Simulation summary

Formula & System & Method & Remark & Shortest nitrogen-ruthenium distance [angstrom] & Average net Bader charge per N solute atom [e] & ⟨V$_{Voronoi}$⟩ of solute N [Å^3] \\
\hline
N at the 70° (10 $\bar{6}$ $\bar{4}$ 1)/(8 $\bar{6}$ $\bar{2}$ $\bar{9}$) asymmetric GB in hcp Ru & putative ground state, 7.94 solutes/nm² & DFT (r2SCAN) & the solute changed the boundary's structure; a lower structure may exist & 1.91 & -1.00 & 10.8 \\